Simulation summary

amorphous multicomponent oxide with In, Ga and Zn cations in a mole ratio of 2:3:1, O atom (bonded to 2 In and 1 Ga; 3.27 Å from the defect) at interstitial H (charge +1; as a hydroxyl; nearest metals Ga at 2.4 Å, Ga at 2.5 Å, Ga at 2.8 Å, Ga at 2.8 Å and In at 3.2 Å) by LAK on r²SCAN geometries (remark: such values missed their lab check; a learned potential made the glass) => C_Q(¹⁷O) 4.97 MHz
amorphous phase of InGaZnO$_{4}$ (270 K/ps quench), O atom (bonded to 2 In and 2 Zn; 2.81 Å from the defect) at interstitial H (charge -1; as a hydroxyl; nearest metals Zn at 2.2 Å, Zn at 2.3 Å, In at 2.5 Å, In at 2.6 Å and In at 2.7 Å) by r²SCAN (remark: such values missed their lab check; a learned potential made the glass; metals trap two of the electrons, and in HSE06 such forms are almost never as stable as charge +1; includes a lasting rearrangement of the glass) => C_Q(¹⁷O) -1.69 MHz, asymmetry parameter η of the electric field gradient tensor 0.88
amorphous multicomponent oxide with In, Ga and Zn cations in a mole ratio of 4:2:3, O atom (bonded to 1 In, 1 Ga and 1 Zn; 2.97 Å from the defect) at an O vacancy (charge 0; the missing O was bonded to 1 In and 2 Ga; nearest metals Ga at 1.5 Å, In at 1.7 Å, Ga at 2.9 Å, In at 3.0 Å and Zn at 3.2 Å) by HSE06 on r²SCAN geometries (remark: such values missed their lab check; a learned potential made the glass) => C_Q(¹⁷O) 4.89 MHz
a-InZnO (In:Zn = 1:3), O atom (bonded to 1 In and 3 Zn; 3.75 Å from the defect) at interstitial H (charge -1; as a hydroxyl; nearest metals Zn at 2.4 Å, In at 2.5 Å, Zn at 2.6 Å, In at 2.6 Å and Zn at 2.8 Å) by r²SCAN (remark: such values missed their lab check; a learned potential made the glass; metals trap two of the electrons, and in HSE06 such forms are almost never as stable as charge +1; includes a lasting rearrangement of the glass) => C_Q(¹⁷O) 3.63 MHz, asymmetry parameter η of the electric field gradient tensor 0.62
amorphous In-Zn oxide (In:Zn = 1:1), O atom (bonded to 2 In and 2 Zn; 3.98 Å from the defect) at interstitial H (charge -1; as H on metal; nearest metals In at 2.0 Å, In at 2.0 Å, Zn at 2.8 Å, In at 2.9 Å and In at 3.8 Å) by HSE06 on r²SCAN geometries (remark: such values missed their lab check; a learned potential made the glass; usually not the lowest form at this charge) => C_Q(¹⁷O) 2.05 MHz
amorphous multicomponent oxide with In, Ga and Zn cations in a mole ratio of 1:3:2, O atom (bonded to 2 Ga and 1 Zn at 1.80 to 2.18 Å), defect-free, quenched sample 4 by HSE06 on r²SCAN geometries (remark: such values missed their lab check; a learned potential made the glass) => C_Q(¹⁷O) 3.65 MHz
amorphous multicomponent oxide with In, Ga and Zn cations in a mole ratio of 1:1:4, O atom (bonded to 1 In, 1 Ga and 2 Zn; 3.20 Å from the defect) at an O vacancy (charge +2; the missing O was bonded to 1 In and 3 Zn; nearest metals Zn at 2.0 Å, Zn at 2.3 Å, In at 2.4 Å, Zn at 2.6 Å and Zn at 3.3 Å) by r²SCAN (remark: such values missed their lab check; a learned potential made the glass) => C_Q(¹⁷O) 4.41 MHz, asymmetry parameter η of the electric field gradient tensor 0.23
amorphous multicomponent oxide with In, Ga and Zn cations in a mole ratio of 5:1:3, O atom (bonded to 2 Ga and 2 Zn; 3.80 Å from the defect) at an O vacancy holding one H (charge -1; as H on metal; the missing O was bonded to 1 Ga and 2 Zn; nearest metals Zn at 2.0 Å, Zn at 2.0 Å, Ga at 2.1 Å, In at 2.6 Å and Ga at 3.3 Å) by LAK on r²SCAN geometries (remark: such values missed their lab check; a learned potential made the glass; metals trap two of the electrons, and in HSE06 such forms are almost never as stable as charge +1) => C_Q(¹⁷O) 3.21 MHz
a-GaZnO (Ga:Zn = 1:2), O atom (bonded to 1 Ga and 2 Zn; 3.08 Å from the defect) at an O vacancy holding one H (charge +1; as H on metal; the missing O was bonded to 4 Zn; nearest metals Zn at 1.8 Å, Zn at 2.0 Å, Zn at 2.5 Å, Zn at 3.0 Å and Ga at 3.0 Å) by HSE06 on r²SCAN geometries (remark: such values missed their lab check; a learned potential made the glass) => C_Q(¹⁷O) 5.05 MHz
amorphous multicomponent oxide with In, Ga and Zn cations in a mole ratio of 2:2:1, O atom (bonded to 2 In and 1 Ga; 3.39 Å from the defect) at interstitial H (charge +1; as a hydroxyl; nearest metals Zn at 2.3 Å, In at 2.5 Å, Zn at 2.6 Å, In at 2.6 Å and In at 2.8 Å) by HSE06 on r²SCAN geometries (remark: such values missed their lab check; a learned potential made the glass) => C_Q(¹⁷O) 5.40 MHz
a-InGaO (In:Ga = 1:1), O atom (of a hydroxyl; neighbours In at 2.17 Å (which has 6 O), In at 2.29 Å (7 O), In at 2.31 Å (5 O); H at 0.979 Å; 0.98 Å from the defect) at interstitial H (charge -1; as a hydroxyl; nearest metals In at 2.4 Å, Ga at 2.5 Å, In at 2.5 Å, In at 2.7 Å and Ga at 3.0 Å) by LAK on r²SCAN geometries (remark: such values missed their lab check; a learned potential made the glass; metals trap two of the electrons, and in HSE06 such forms are almost never as stable as charge +1; includes a lasting rearrangement of the glass) => C_Q(¹⁷O) -5.67 MHz, asymmetry parameter η of the electric field gradient tensor 0.43
amorphous In-Ga-Zn oxide (In:Ga:Zn = 2:1:1), O atom (bonded to 2 In, 1 Ga and 1 Zn; 2.96 Å from the defect) at an O vacancy (charge 0; the missing O was bonded to 3 In and 1 Zn; nearest metals In at 1.8 Å, In at 2.0 Å, Zn at 2.1 Å, In at 2.6 Å and Ga at 3.3 Å) by HSE06 on r²SCAN geometries (remark: such values missed their lab check; a learned potential made the glass) => C_Q(¹⁷O) -5.92 MHz